## F hopping along Si³⁺-O-Si³⁺ at a Si(110)/SiO2 interface, model D (across 13: Si-O-Si 137°) with charge +1
HSE results
defect formation energy relative to the atom in c-Si and an equally charged host: -2.49 eV
reaction energy of the hop: 0.280 eV
migration barrier height ΔE_m: 3.47 eV

## H hopping along O-Si⁴⁺-O at a Si(001)/SiO2 interface, model B (around 12: Si-O-Si 138° and 133°)
HSE results
reaction energy of the hop: -0.280 eV

## B jump across Si(II)-O-Si(IV) bridge no. 29 (bond angle 160°) in model B of the SiO2/Si(001) interface
HSE results
defect formation energy E_form, taking the atom in crystalline silicon as the reference: 3.49 eV
reaction energy of the hop: -0.01 eV
migration barrier height ΔE_m: 0 eV

## O on Co(0001) exposed to 1000 L O2 at 600 K
BEEF-vdW (VASP) results
adsorption energy of the last-adsorbed oxygen atoms: -1.31 eV
average O adsorption energy: -1.95 eV

## As substituting for Ge in plane 2 (site 1, 2 Ge and 2 Si neighbors) at the a-Ti0.50(Si,Ge)0.50/Si0.5Ge0.5 interface, sample 2
HSE06 + spin-orbit coupling results
segregation energy relative to the bulk: -0.72 eV
ΔSBH for electrons: -0.065 eV

## O2 on Pd(111), with oxygen at 1/2 ML
r²SCAN (VASP) results
E_a for O2 dissociation: 1.75 eV
reaction energy for dissociative O2 adsorption: 0.41 eV
work function of the surface before the arrival of O2: 6.28 eV

## O_ads on Os(0001) covered with one monolayer of Re (strain = +3%)
r²SCAN (VASP, free layers: 3, k points: 12, layers: 7) results
E_ads(O) at 1/4 ML: -3.87 eV
adsorption-induced work-function shift ΔΦ at θ = 1/4 ML: -0.09 eV

## Al_Si defect coordinated to 1 Ge and 3 Si at site 1 in plane 1 of Si0.5Ge0.5/a-Ti0.33(Si,Ge)0.67 junction sample 3
HSE06 + spin-orbit coupling results
segregation energy relative to the bulk: -0.45 eV
ΔSBH for electrons: 0.426 eV

## N(NH2) + H3Si–SiH3 insertion reaction
MP2 (PySCF, basis: jun-cc-pV(Q+d)Z) results
ΔE_rxn: -329.61 kJ mol⁻¹

## P substituting for Ge in plane 2 (site 3, 2 Ge and 2 Si neighbors) at the a-Ti0.50(Si,Ge)0.50/Si0.5Ge0.5 interface, sample 9
HSE06 + spin-orbit coupling results
segregation energy relative to the bulk: -0.49 eV
ΔSBH for electrons: -0.140 eV

## oxygen on a monolayer of Al on W on Al(111)
the mean of r²SCAN and BEEF-vdW results
E_ads(O) at 1/4 ML: -4.20 eV
incremental adsorption energy of O from 1/4 to 1/2 ML coverage: -4.48 eV
adsorption energy E_ads of the O added between 1/2 and 1 ML: -5.24 eV
E(swapped) − E(unswapped) for the top two layers under oxygen: 1.0 eV/atom

## oxygen on Cu(111) at +9% strain
the mean of r²SCAN and BEEF-vdW results
E_ads(O) at 1/4 ML: -2.02 eV
incremental adsorption energy of O from 1/4 to 1/2 ML coverage: -0.97 eV
adsorption energy E_ads of the O added between 1/2 and 1 ML: 0.43 eV
adsorption-induced work-function shift ΔΦ at θ = 1/4 ML: 0.90 eV
E(swapped) − E(unswapped) for the top two layers under oxygen: 0.00 eV/atom

## Ru (11-24) GB (model 2) with two vacancies (one at the open lattice site, one at the tight lattice site)
r²SCAN results
ΔE_seg per defect: -1.44 eV
γ_GB: 3.437 J m-2
excess free volume: 0.682 Å

## P_Si impurity at film site 1 in wide sample 4 of the Si/a-Ti0.50Si0.50 interface (local coordination 2 Ti + 4 Si)
HSE06 + spin-orbit coupling results
segregation energy relative to the bulk: -1.07 eV
ΔSBH for electrons: -0.003 eV

## S-doped Rh Σ19(331) grain boundary (interstitial site 1)
r²SCAN (our DFT code, on a learned potential's structure, mesh ang: 32) results
ΔE_seg per defect: -1.41 eV
γ_GB: -0.16 J m-2

## Σ19(116) Mo grain boundary with C at interstitial site 3, S at the loose substitutional site and O at the tight substitutional site
r²SCAN (VASP, on a learned potential's structure, cutoff ev: 450, mesh ang: 32, semicore: True) results
ΔE_seg per defect: -1.53 eV
γ_GB: -0.24 J m-2

## P diffusion via the O–Si⁴⁺–(CH2)_O path at the Si(111)/SiO2 interface (model A, site 36, ∠Si–O–Si = 159°, 132°)
PET-MAD (a learned potential) results
reaction energy of the hop: -0.220 eV

## O/Cu/Rh/Cu(111) at +1% strain
the mean of r²SCAN and BEEF-vdW results
E_ads(O) at 1/4 ML: -1.84 eV
incremental adsorption energy of O from 1/4 to 1/2 ML coverage: -0.28 eV
E(swapped) − E(unswapped) for the top two layers under oxygen: -0.087 eV/atom

## Mo Σ17(410) GB with S and O interstitials at sites 1 and 2, respectively
LDA (VASP, on a learned potential's structure) results
ΔE_seg per defect: -1.76 eV

## O on Ag(111) under -4% strain
HSE06 (VASP, free layers: 2, layers: 4) results
E_ads(O) at 1/4 ML: 0.12 eV
adsorption-induced work-function shift ΔΦ at θ = 1/4 ML: 1.62 eV

## B_Ge substitutional defect with 5 Ti, 1 Ge and 1 Si neighbours in the a-Ti0.50(Si,Ge)0.50 contact layer on Si0.5Ge0.5 (site 3 of sample 13)
a tunnelling model on HSE06 + spin-orbit coupling results
base-10 logarithm of the contact resistivity in Ω·cm²: -8.60

## O2 on Ir(111) with 3/8 ML of preadsorbed O next to the pair
r²SCAN (VASP, free layers: 2, k points: 12, layers: 4, spin orbit: False) results
E_a for O2 dissociation: 0.20 eV
reaction energy for dissociative O2 adsorption: -1.90 eV
work function of the surface before the arrival of O2: 5.95 eV

## AlCl + H3Si–NH2 insertion reaction
MP2 (Psi4) results
ΔE‡_ins: 62.38 kJ mol⁻¹

## O on Os(0001) exposed to 30 L O2 at 200 K
kinetic Monte Carlo on BEEF-vdW (VASP) results
oxygen coverage θ_O: 0.72 ML